Within ωB97X-D3(BJ), gaseous WH6 (name: tungsten hexahydride) is found to have a shortest W–H bond length (central atom to ligand) of 1.657 Å, a longest W–H distance from the central atom to a ligand of 1.709 Å, a θ_min(H–W–H) of 63 deg and a ∠(H–W–H)_max of 120 deg.

gaseous WH6⁺ (doublet, rearranged, cation of: tungsten hexahydride) was studied in ωB97X-D3(BJ), where its W-H distance (min.) equals 1.683 Å.